First-principles data

Task: estimate the PET-MAD-S 1.6 (machine-learned potential) result for WSiC2 (P63mc) (-1.2% biaxial strain in the (10-10) plane).
Answer: strain energy E_s 4.935 meV/atom and average in-plane stress (σ_xx + σ_yy)/2 (tensile > 0) -5.879 GPa

Task: estimate the PBE0@PBE result for a 2D slab of BiSbTe3.
Answer: calculated min. direct gap 2.000 eV

Task: estimate the GW (G₀W₀@PBEsol) result for cubic HfO2.
Answer: calculated band gap 5.19 eV
Measurements on HfO2 (phase not stated) find a band gap of 5.5 eV (approximate).

Q: What does PBE give for SnPtTe4 (P2/m, monoclinic) (uniaxial [010] strain of -1.2%)?
A: The DOS near E_F (about ±0.2 eV) is 0.338 states/eV per atom, the strain energy E_s is 0.915 meV/atom and the uniaxial stress (tension positive) is -0.837 GPa.

Q: What does PET-OMat-S (machine-learned potential) give for Ta3Ni8Al (R3m, rhombohedral) (remark: without LO-TO splitting)?
A: The top zone-centre optical mode is 407 cm^-1.

Task: estimate the r2SCAN result for IrCuAl6 (P-6m2, hexagonal) (at 1.5 GPa).
Answer: DOS near E_F (about ±0.2 eV) 0.300 states/eV per atom

Task: estimate the PET-OMat-S (machine-learned potential) result for MoO2Se (P4/mmm, tetragonal).
Answer: incompressibility 121 GPa

Task: estimate the PBEsol result for Ga3NPAs (P3m1, trigonal).
Answer: crystal density 5.088 g/cm³, mean nearest-neighbor separation 2.170 angstrom, cell length a 3.687 angstrom, c 9.121 angstrom and mean radius of the first coordination shell around the gallium site 2.241 angstrom